Computed values

Crystal & System & Functional & Remark & Result \\
\hline
SiF2(OSiH3)2(aq) + H3PO4(aq) → SiF2(OSiH3)(OP(O)(OH)2)(aq) + SiH3(OH)(aq) & undissociated molecules at 1 mol/L in pure water, no explicit solvent & r2SCAN-D4/SMD//B3LYP-D4 & checked against only a few measurements & Gibbs energy of reaction at 25 °C 22.5 kJ/mol \\
the aqueous reaction HF + [B(OH)4]⁻ → H2O + [BF(OH)3]⁻ & undissociated molecules at 1 mol/L in pure water, no explicit solvent & DLPNO-CCSD(T)/CBS//B3LYP-D4 plus ωB97M-V/SMD solvation & ωB97M-V favors borates' fluorination far too much, to judge by measurements; the continuum hydrates HF too weakly & Gibbs energy of reaction at 25 °C -54.9 kJ/mol \\
aqueous-phase process H3PO4 + Ga(OH)2(NH2)(H2O) → NH3 + P(O)(OH)2(OGa(OH)2(H2O)) & undissociated molecules at 1 mol/L in pure water, no explicit solvent & ωB97M-V/SMD//B3LYP-D4 & checked against only a few measurements & Gibbs energy of reaction at 25 °C 3.7 kJ/mol; electronic energy of reaction -7.2 kJ/mol \\
aqueous reaction Si(OH)2(OSiH3)(CH=CH2) + H2O → Si(OH)3(CH=CH2) + SiH3(OH) & undissociated molecules at 1 mol/L in pure water, no explicit solvent & ωB97M-V/C-PCM//B3LYP-D4 & checked against only a few measurements & Gibbs energy of reaction at 25 °C 6.1 kJ/mol \\
the aqueous reaction H2O + Si(OH)3(SiH3) → Si(OH)4 + SiH4 & undissociated molecules at 1 mol/L in pure water, no explicit solvent & LC-ωPBE-D3(BJ)/SMD//B3LYP-D4 & checked against only a few measurements & Gibbs energy of reaction at 25 °C -115.9 kJ/mol \\
the aqueous reaction CH3COOH + Si(OH)3(NHSiH3) → Si(OH)3(OC(O)(CH3)) + SiH3(NH2) & undissociated molecules at 1 mol/L in pure water, no explicit solvent & DLPNO-CCSD(T)/CBS//B3LYP-D4 plus ωB97M-V/SMD solvation & checked against only a few measurements & Gibbs energy of reaction at 25 °C -13.8 kJ/mol \\
aqueous-phase reaction between H2O and Al(OH)2(SbH2)(H2O) forming Al(OH)3(H2O) and SbH3 & undissociated molecules at 1 mol/L in pure water, no explicit solvent & r2SCAN-D4/SMD//B3LYP-D4 & checked against only a few measurements & Gibbs energy of reaction at 25 °C -87.2 kJ/mol \\
aqueous-phase reaction between H2O and SiH2Cl(SiH3) forming HCl and SiH2(OH)(SiH3) & undissociated molecules at 1 mol/L in pure water, no explicit solvent & r2SCAN-D4/SMD//B3LYP-D4 & checked against only a few measurements & Gibbs energy of reaction at 25 °C 11.0 kJ/mol \\